Calculated properties

formula & case & theory & remark & activation free energy at 25 °C (largest rise from the reactants or any earlier minimum) [kJ mol⁻¹] & log10 of the reaction rate per bond in 1/s from the Eyring equation at 25 °C with 1 M etchant \\
\hline
Si-Si bond cleavage in Si(SiH3)(OH)2-SiH3 (a cluster model of silicon) by OH⁻ in aqueous solution & associative path, 1 extra explicit water, 1 M etchant & DLPNO-CCSD(T)/CBS//B3LYP-D4 plus ωB97M-V/SMD solvation & this method missed its lab check; with so few waters the barrier may be far off & 50.1 & 4.0 \\
aqueous Si-O scission with HF as the etching species (SiF3-OSiH3 cluster for SiO2) & extra explicit waters: 4, etchant: 1 M, mechanism: associative & ωB97M-V/C-PCM//B3LYP-D4 & this method missed its lab check & 35.2 & 6.6 \\